Computed values

r2SCAN+rVV10 (on a learned potential's structures, which DFT didn't relax again where its forces were small, with any size correction from that potential's own relaxations) gives ClF2Pr (No. 11) (ion: F, by: vacancy, directions: 1) an Em(V_F) along the lowest-barrier path of 0.11 eV.